First-principles data

Within r²SCAN+rVV10, B2H6 adsorbed on bare β-Si3N4(0001) (coverage 0.67 per nm², intact) (remark: the surface is metastable, as it has a lower form; at best metastable, as a reacted form is lower in r2SCAN+rVV10) is found to have a min. d(H–Si), adsorbate H to surface Si of 1.70 angstrom and a largest B-H bond length change upon adsorption of 0.056 angstrom.